DFT results

amorphous InGaZnO4, O atom (bonded to 1 In, 1 Ga and 1 Zn; to 2 In, 1 Ga and 1 Zn without the defect; 2.54 Å from the defect) at an O vacancy holding two H (charge +2; as one H on metal and a hydroxyl; the missing O was bonded to 2 In and 1 Zn; nearest metals In at 2.0 Å, In at 2.3 Å, Zn at 2.7 Å, Ga at 3.4 Å and Ga at 3.6 Å) by r2SCAN (remark: not checked against measurements; a learned potential made the glass; the structure isn't a minimum in HSE06; without the cell's charged background, about 0.2 eV higher per unit of positive charge; with the core hole its sign may differ) => initial-state O 1s binding-energy shift (relative to its element's mean in the defect-free film) 0.18 eV, initial-state O 1s binding-energy shift (relative to the same atom without the defect) 0.01 eV